Computed values

MgZnSn$_{2}$O$_{6}$ in #44
functional: MS1
energy of mixing ΔE$_{mix}$ (reference states: ZnSnO$_{3}$ and MgSnO$_{3}$, both in space group Amm2): 0.381 meV/atom